Simulation summary

Task: estimate the r²SCAN result for trigonal FeCrSb₂ (space group P3̄m1).
Answer: net magnetic moment μ 1.14 μB/atom

Task: estimate the GGA-PBEsol result for orthorhombic HCrSe₂ (space group Cmcm).
Answer: net magnetic moment μ 0.75 μB/atom